Calculated properties

At the HSE06 hybrid DFT level, tetragonal Y₁₀FeNiTe₈ in No. 83 shows a density of states within about 0.4 eV of the Fermi level of 0.505 states/eV per atom and a highest zone-centre vibration of the computed cell of 203.6 cm⁻¹.
At the PBEsol+U level, monoclinic Ca₅ZnO₆ in No. 12 shows a hole mass (harmonic mean over directions) of 0.919 m_e.
According to r²SCAN+rVV10, Pd substituting for Te (6-fold site) in Te4O9 in R-3 (1 in 8) has a lattice constant a of 9.306 Å, a lattice constant c of 14.06 Å, a mean distance from the doped site to its 6 nearest neighbours of 1.977 Å and a change in volume per atom of -2.707 %.
At the r2SCAN meta-GGA level, Br substituting for Te in tetragonal USbTe in No. 129 (sublattice concentration 1/8) (remark: doubtful: it includes the strain energy of another functional's geometry) shows a substitution energy of -0.53 eV.
According to r²SCAN+rVV10, an isolated sheet of monoclinic PdSnSe₄ in No. 10 (number of layers: 2) has an ionization potential of 5.80 eV.
At the HSE06 hybrid DFT level, rhombohedral Zr₂C (11-20) in No. 166 (t_film = 5.0 Å) (remark: doubtful: it includes the strain energy of another functional's geometry) shows a surface energy of 2.60 J/m2.
According to r²SCAN+rVV10+SOC, In substituting for Ag (next to 5 Ag and 7 Au) in Au7Ag5 in C2/m (1 in 15) (remark: doubtful) has a density of states within about 0.4 eV of the Fermi level of 0.244 states/eV per atom.
At the HISS level, a (001) thin film of YCoAl₂ (~14 Å thick, outermost Al replaced by Ga) shows a density of states within about 0.2 eV of the Fermi level of 0.410 states/eV per atom.
According to r2SCAN meta-GGA, Sn substituting for In (7-fold site) in orthorhombic Au₅In₃ in No. 63 (sublattice concentration 1/12) (remark: doubtful: it includes the strain energy of another functional's geometry) has a substitution energy of 0.28 eV.
According to GGA-PBEsol, cubic BaCaMgMoO₆ in No. 216 has a formation energy of -2.71 eV/atom.
According to GAM, a neutral Ba vacancy in monoclinic BaRuCoO₅ in No. 15 (supercell of 32 atoms) (remark: doubtful: the moment doesn't fit the electron count, so bands are partly filled on this k-mesh) has a net spin moment of the cell of 16.18 μB and a largest spin moment on one atom of 2.720 μB.
At the SCAN+rVV10 level, monoclinic In₄GaAs₃N₂ in No. 12 (remark: doubtful: it includes the strain energy of another functional's geometry) shows an energy of mixing from In4GaN5 and In4GaAs5 in the I4/m structure of 199.5 meV/atom.
According to r2SCAN meta-GGA, tetragonal HfPd₅Cu₂ (1 0 0) in No. 139 (t_film = 4.0 Å) has a mean distance to the nearest neighbour of 2.556 Å, a distance between the film's outermost nuclei of 2.360 Å and a shortest distance between two atoms of 2.518 Å.
At the HSE06 hybrid DFT level, tetragonal LaMn₂GeSi (1 0 0) in No. 107 (t_film = 8.0 Å) shows a density of states within about 0.2 eV of the Fermi level of 0.381 states/eV per atom, a spin polarisation near the Fermi level of 6.02 % and a largest spin moment on one atom of 3.756 μB.
At the r2SCAN meta-GGA level, La substituting for V in VPd3 in Pm-3m (1 in 8) (remark: doubtful) shows a density of states within about 0.4 eV of the Fermi level of 0.798 states/eV per atom and a net spin moment of the cell of 10.63 μB.
At the rMS-RPBEl level, Sb substituting for P (site 2 of 3) in rhombohedral Ga₄NP₃ in No. 160 (sublattice concentration 1/12) (remark: doubtful: it includes the strain energy of another functional's geometry) shows a substitution energy of 1.58 eV.